{"compound": "Zn5S2SeTe2", "space_group": "Cm, #8", "system": "(001) biaxial strain, ε = -1%", "method": "GGA-PBEsol", "remark": "without LO-TO splitting", "top optical phonon [cm⁻¹]": 311}